First-principles data

Crystal; Symmetry; Case; Functional; Result
cubic W; Im-3m; freestanding [100]-oriented nanowire, 0.76 nm in diameter,, 9 atoms/cell; RPBE on rescaled r2SCAN geometries; g(E_F), electronic density of states per atom at the Fermi level 1.12 states/(eV atom)
orthorhombic Sc3NiC4; Immm; r2SCAN-relaxed structure, a < b < c; HSE06; average Fermi velocity 5.58 ×10⁵ m/s